* I41/amd ZrSiO4(110) on Fm-3m TaN(100): r²SCAN+rVV10 (remark: an idealized interface; this method failed its lab check) inverse interfacial capacitance density in the optical limit -3.0 m²/F, clamped-ion EOT penalty -1.0 Å
* orthorhombic ScAlN2(110) on cubic Mo(110): r²SCAN+rVV10 (remark: an idealized interface; this method failed its lab check) inverse interfacial capacitance density in the optical limit -1.6 m²/F, clamped-ion EOT penalty -0.6 Å
* SiO2(100) (I-42d) on hexagonal Ti(0001): r²SCAN+rVV10 (remark: an idealized interface; this method failed its lab check) inverse interfacial capacitance density in the optical limit -2.9 m²/F, clamped-ion EOT penalty -1.0 Å
* trigonal Si3N4(10-10) on hexagonal Co(10-11), which rearranged: r²SCAN+rVV10 (remark: an idealized interface; this method failed its lab check) inverse interfacial capacitance density in the optical limit -2.1 m²/F, clamped-ion EOT penalty -0.7 Å
* Pnma CaZrO3(100) on monolayer WS2: r²SCAN+rVV10 (remark: an idealized interface; this method failed its lab check) inverse interfacial capacitance density in the optical limit 8.2 m²/F, clamped-ion EOT penalty 2.8 Å
* cubic BN(110) on tetragonal IrO2(100): r²SCAN+rVV10 (remark: an idealized interface; this method failed its lab check) inverse interfacial capacitance density in the optical limit -1.8 m²/F, clamped-ion EOT penalty -0.6 Å
* tetragonal LaOCl(001) on hexagonal Ti(10-10): r²SCAN+rVV10 (remark: an idealized interface; this method failed its lab check) inverse interfacial capacitance density in the optical limit -3.3 m²/F, clamped-ion EOT penalty -1.1 Å
* SiO2(001) (I-42d) on cubic Nb(100): r²SCAN+rVV10 (remark: an idealized interface; this method failed its lab check) inverse interfacial capacitance density in the optical limit -5.1 m²/F, clamped-ion EOT penalty -1.8 Å
* HfO2(010) (Pbca) on cubic ZrN(100): r²SCAN+rVV10 (remark: an idealized interface; this method failed its lab check) inverse interfacial capacitance density in the optical limit 1.0 m²/F, clamped-ion EOT penalty 0.4 Å
* orthorhombic CaZrO3(100) on tetragonal IrO2(100): r²SCAN+rVV10 (remark: an idealized interface; this method failed its lab check) inverse interfacial capacitance density in the optical limit 0.9 m²/F, clamped-ion EOT penalty 0.3 Å
* orthorhombic AlGaN2(010) on cubic ZrN(100): r²SCAN+rVV10 (remark: an idealized interface; this method failed its lab check) inverse interfacial capacitance density in the optical limit -1.1 m²/F, clamped-ion EOT penalty -0.4 Å
* cubic MgAl2O4(100) on cubic Ir(100): r²SCAN+rVV10 (remark: an idealized interface; this method failed its lab check) inverse interfacial capacitance density in the optical limit 0.8 m²/F, clamped-ion EOT penalty 0.3 Å